DFT results

binary-encounter-Bethe (BEB) theory on Hartree-Fock orbitals with an ωB97M-V threshold predicts that gaseous SnCl3(NHMe) (name: trichloro(methylamido)tin) (remark: not checked against measurements) has a total electron ionization cross section at 70 eV of 16.9 Å², a total electron ionization cross section at 100 eV of 16.3 Å², a total electron ionization cross section at 200 eV of 12.8 Å², a total electron ionization cross section at 500 eV of 7.36 Å² and a total electron ionization cross section at 1000 eV of 4.43 Å².